First-principles data

r2SCAN meta-GGA predicts that Ba2YMgSb3 in #194 has a V/N of 36.1 Å³ per atom.
r2SCAN+rVV10, from the optical spectrum predicts that InGaHf3N3SeCl in P-3 (wavelength: 633, thickness: 10) has an intraband plasma frequency of 3.80 eV.
r2SCAN+rVV10 predicts that HgIBr in Cmc21 has a bulk elastic modulus of 11 GPa.
r2SCAN meta-GGA predicts that the (111) surface of α-RuP4 in P21/c has a surface energy σ of 1.18 J/m².
r2SCANh gives InAlMoO6 in Pbcn a magnetization M of 0.00 Bohr magnetons per atom.
Boltzmann equation in the hybrid HSE06 gives ScRhTe in F-43m (temperature: 300) a Tr(κph)/3 at 300 K at the HSE06 level of 14.7 W/m-K, a LTC in the most thermally resistive direction at 300 K from the phonon Boltzmann equation at the HSE06 level of 14.68 W/m-K, a κL anisotropy (max/min) at 300 K from the HSE06 phonon BTE of 1.00, a mean relative phonon linewidth at 300 K (BTE, HSE06) of 0.44 % and a ratio of coherences' conductivity κC to total lattice thermal conductivity at 300 K (Boltzmann equation, HSE06) of 0.24 %.
r2SCAN meta-GGA predicts that V11ReSi4 in #121 has a magnetization M of 0.00 Bohr magnetons per atom.
AMSET without the carriers' screening of phonons (r2SCAN's bands fitted to HSE06's, with spin-orbit coupling) gives Rb2In6As4Se in #42 (temperature: 600, bands: hse06, carriers: holes, doping: 19) an AMSET-predicted Seebeck coefficient α at nh = 10¹⁹ cm⁻³ and T = 600 K of 428 μV/K, a maximum p-type power factor at 600 K from AMSET of 4.6 μW/(cm K²), a maximum p-type power factor along the best axis at 600 K from AMSET of 5.9 μW/(cm K²), a best-to-worst-axis S²σ ratio at 600 K from AMSET, at the hole concentration that maximises the best-axis S²σ of 1.5 and a dimensionless figure of merit at 600 K, optimized over hole concentration, for an assumed phonon thermal conductivity of 0.25.
r2SCAN meta-GGA gives MgTe9 in #5 a density of 5.60 g/cc, an E_hull (compound itself excluded from the hull) of 41 meV per atom and a cohesive energy of 2.39 eV per atom.
Boltzmann equation in PET-MAD, on a structure that the potential relaxed and DFT didn't predicts that IrPTe in #31 (temperature: 300) has an orientationally averaged κph at T = 300 K from the BTE with MLIP force constants of 38.04 W/m-K, a maximum directional lattice thermal conductivity κ_lat at T = 300 K (BTE with MLIP force constants) of 45.51 W/m-K, a lowest directional lattice thermal conductivity at 300 K from the Boltzmann transport equation with a machine-learning interatomic potential of 30.78 W/m-K, a lattice thermal conductivity anisotropy ratio κ_max/κ_min at 300 K (BTE, machine-learned potential) of 1.48, an orientation-averaged phonon thermal conductivity at 300 K excluding phonon-isotope scattering (BTE with MLIP force constants) of 40.23 W/m-K and a mean frequency-normalised phonon linewidth at 300 K from MLIP-based Boltzmann transport of 0.24 %.
r2SCAN meta-GGA gives Sn5Sb6 in #65 a calculated band-gap energy of 0.00 eV.
r2SCAN meta-GGA gives HfZrO3S in P21/c (temperature: 300) a largest principal value of the r2SCAN BTE lattice thermal conductivity tensor at 300 K of 6.15 W/m-K, a direction-averaged phonon thermal conductivity of the isotopically pure crystal at 300 K from the Boltzmann transport equation with r2SCAN of 4.98 W/m-K, a four-phonon (4ph) share of scattering among the phonons responsible for heat transport at 300 K from the Peierls–Boltzmann equation in r2SCAN of 3.5 %, a thermal-conductivity-weighted median phonon mean free path at 300 K from r2SCAN BTE calculations of 23.7 nm, a r2SCAN-BTE κl ∥ a at 300 K of 3.07 W/m-K and a lattice thermal cond. κ_latt ∥ b (T = 300 K, r2SCAN, Boltzmann eq.) of 5.64 W/m-K.
r2SCAN+rVV10 gives Li3P (trilithium phosphide) in #223 a formation energy from the elements of -0.72 eV per atom.
r2SCAN meta-GGA gives Mg5CdS6 in #12 a density of 3.26 g/cc, an E_hull (compound itself excluded from the hull) of 26 meV per atom and a cohesive energy of 3.79 eV per atom.
r2SCAN meta-GGA predicts that Cd3Zn5Br16 in #5 has a density of 4.11 g/cc, an E_hull (compound itself excluded from the hull) of 26 meV per atom and a cohesive energy of 2.35 eV per atom.
r2SCAN meta-GGA predicts that Ba4Ca2LaAgHf8O24 in #6 (temperature: 300) has a largest principal value of the r2SCAN BTE lattice thermal conductivity tensor at 300 K of 1.63 W/m-K, a direction-averaged phonon thermal conductivity of the isotopically pure crystal at 300 K from the Boltzmann transport equation with r2SCAN of 1.52 W/m-K, a four-phonon (4ph) share of scattering among the phonons responsible for heat transport at 300 K from the Peierls–Boltzmann equation in r2SCAN of 15.5 %, a thermal-conductivity-weighted median phonon mean free path at 300 K from r2SCAN BTE calculations of 4.5 nm, a r2SCAN-BTE κl ∥ a at 300 K of 1.58 W/m-K and a lattice thermal cond. κ_latt ∥ b (T = 300 K, r2SCAN, Boltzmann eq.) of 1.34 W/m-K.
r2SCAN meta-GGA predicts that Ca3InO4 in #221 has a lowest plasma energy ħω_p over all polarisations of 3.24 eV, a middle principal plasma frequency normalised by the highest of 1, a flat-surface solar absorptance of 63 %, a daylight transmittance at a film thickness of 10 nm of 98 %, a localized surface plasmon resonance quality factor −ε1/ε2 at 633 nm of 0.00 and a reflectivity R(λ = 633 nm) of 2 %.
r2SCAN+rVV10 gives Zn2InPSe2 in #160 a calculated Eg (direct) of 1.36 eV.
r2SCAN meta-GGA predicts that the (100) Sr3Sc2Si3O12 surface in #230 (remark: may be polar) has a surface energy σ of 1.62 J/m².
r2SCAN meta-GGA gives Zr3Mo2Ge3 in #193 a shear modulus G of 69 GPa and an E-modulus of 181 GPa.
r2SCAN meta-GGA gives Mg13GeO12 in #194 a bulk elastic modulus of 151 GPa.
r2SCAN+rVV10 gives KLiMgSiS4 in I-4 a formation energy from the elements of -1.36 eV per atom.
r2SCAN meta-GGA predicts that Po2Te in #12 has a density of 8.10 g/cc, an E_hull (compound itself excluded from the hull) of 9 meV per atom, a cohesive energy of 2.21 eV per atom and a Fermi-level density of states of 0.05 per eV per atom.
r2SCAN+U gives GdCuO2 in #166 a bulk elastic modulus of 121 GPa.